{"compound": "alpha-lithium oxide", "system": "neutral lithium monovacancy", "method": "r2SCAN with the RPA's correction", "lithium vacancy energy E_vac with the random-phase approximation (RPA) correction [eV]": 4.08}